Calculated properties

pre-reaction complex of the gas-phase ligand exchange MoBr4 + BCl3 → MoBr3Cl + BBrCl2, S = 1 by PW6B95-D3(BJ)//ωB97X-D3(BJ) (remark: not checked against measurements) -> ΔH_298 with respect to the isolated reactants -13.8 kJ mol⁻¹
reactant complex of the gas-phase abstraction Ir(Me-amd)(CO)2 + O → Ir(CH3NC(CH2)NCH3)(CO)2 + OH, triplet; Me-amd: N,N'-dimethylacetamidinate by PW6B95-D3(BJ)//ωB97X-D3(BJ) (remark: not checked against measurements) -> ΔH_298 with respect to the isolated reactants -108.8 kJ mol⁻¹
product complex (PC) for AlCl2F + HF → AlClF2 + HCl (protolysis, gas phase), 2S+1 = 1 by r²SCAN-D4//ωB97X-D3(BJ) (remark: not checked against measurements) -> ΔH_298 with respect to the isolated reactants -73.2 kJ mol⁻¹
intermediate of the gas-phase ligand exchange Ta((CH3)3CN)(N(CH3)2)3 + AlH(CH3)2 → TaH((CH3)3CN)(N(CH3)2)2 + Al(N(CH3)2)(CH3)2, 2S+1 = 1, both reactant-side and product-side bonds present by PBE0-D3(BJ)//ωB97X-D3(BJ) (remark: not checked against measurements) -> ΔH_298 with respect to the isolated reactants -151.8 kJ mol⁻¹
pre-reactive complex for the oxidative addition reaction RhCl3 + SiHCl3 → RhH(SiCl3)Cl3 in the gas phase, 2S+1 = 1 by PW6B95-D3(BJ)//ωB97X-D3(BJ) (remark: not checked against measurements; a ground state's spin is unsure) -> ΔH_298 with respect to the isolated reactants -58.7 kJ mol⁻¹
pre-reaction complex of the gas-phase ligand exchange Al(C2H5)(CH3)2 + Zn(C2H5)2 → Al(C2H5)2(CH3) + Zn(C2H5)(CH3), 2S+1 = 1 by PBE0-D3(BJ)//ωB97X-D3(BJ) (remark: not checked against measurements) -> ΔH_298 with respect to the isolated reactants -46.7 kJ mol⁻¹
reactant complex of the gas-phase abstraction Rh(MeCp)(chd) + OH → Rh(cyclo[CH2CHCHCHCHCH])(MeCp) + H2O, doublet; chd: 1,3-cyclohexadiene by r²SCAN-D4//ωB97X-D3(BJ) (remark: not checked against measurements) -> ΔH_298 with respect to the isolated reactants -139.8 kJ mol⁻¹
the reactant complex of the gas-phase ligand exchange TiH3Br + BH3 → TiH4 + BH2Br, singlet by PW6B95-D3(BJ)//ωB97X-D3(BJ) (remark: not checked against measurements) -> ΔH_298 with respect to the isolated reactants -253.2 kJ mol⁻¹
the reactant complex of the gas-phase insertion MoCl5 + SiHCl → Mo(SiHCl2)Cl4, doublet by PW6B95-D3(BJ)//ωB97X-D3(BJ) (remark: not checked against measurements) -> ΔH_298 with respect to the isolated reactants -134.6 kJ mol⁻¹
gas-phase ligand-exchange intermediate (reactants ScBr3 + Al(C2H5)3, products Sc(C2H5)Br2 + Al(C2H5)2Br), 2S+1 = 1, both reactant-side and product-side bonds present by r²SCAN-D4//ωB97X-D3(BJ) (remark: not checked against measurements) -> ΔH_298 with respect to the isolated reactants -152.6 kJ mol⁻¹
the reactant complex of the gas-phase ligand exchange InF3 + GeH4 → InHF2 + GeH3F, singlet by r²SCAN-D4//ωB97X-D3(BJ) (remark: not checked against measurements) -> ΔH_298 with respect to the isolated reactants -36.0 kJ mol⁻¹
reactant complex of the gas-phase reaction Al(CH3CH(CH3)O)(CH3)2 + SiF(OSiH3)3 → Al(CH3CH(CH3)O)(CH3)F + Si(CH3)(OSiH3)3, singlet; second reactant: a molecular model of a fluoride; surface modeled: silica by PW6B95-D3(BJ)//ωB97X-D3(BJ) (remark: not checked against measurements) -> ΔH_298 with respect to the isolated reactants -99.8 kJ mol⁻¹